First-principles data

* cubic Ti₃NbLi₄ [Im-3m]: DFT-PBE (remark: doubtful: it includes the strain energy of another functional's geometry) excess enthalpy over a mechanical mixture of Pm-3m NbLi and Pm-3m TiLi -9.669 meV atom⁻¹
* trigonal Si₆GeC₅ [P31m]: HSE06@PBE calculated largest energy gap near the Fermi level 2.315 eV, calculated gap between the highest occupied and lowest unoccupied levels 2.315 eV
* tetragonal MgPb₃O₄ [P4mm], neutral lead-site vacancy (V_Pb) (site 1 of 3), 32-atom supercell, elemental reference states: DFT (LDA) (remark: doubtful: it includes the strain energy of another functional's geometry) formation energy E_f 4.56 eV
* ordered Cd₀.₅Zn₀.₅S, thin (11-20)-oriented layer, ~8 Å thick, indexed on the ordered crystal's axes, outermost S replaced by Se: DFT-PBEsol average nearest-neighbour interatomic distance 2.347 Å, thickness between the outermost atoms 6.930 Å, nearest-neighbour separation between a substitutional atom and the host film 2.370 Å
* orthorhombic ordered ZnSe₀.₇₅Te₀.₂₅ [Amm2]: r2SCAN+D3(BJ) arithmetic mean of the Voigt and Reuss shear moduli 29.40 GPa, VRH Young's modulus 76.46 GPa, ν_H 0.300, longitudinal acoustic velocity (polycrystalline average) 4.320 km/s, transverse acoustic velocity v_T in polycrystalline form 2.308 km/s, Debye temperature from elastic constants 267.8 K
* CuBr2 [C2/m], under -0.8% of biaxial strain in the (001) plane: PBE+D3 density of states within about 0.4 eV of the Fermi energy 0.624 states/eV per atom
* InLiO, thin (110)-oriented layer, slab thickness of about 9 Å, surface indexed in the ordered cell: DFT-PBE density of states within about 0.2 eV of the Fermi energy 0.163 states/eV per atom
* orthorhombic SnGe₂SiO₈ [Pmmn]: DFT-PBEsol CBM effective mass 0.25 m_0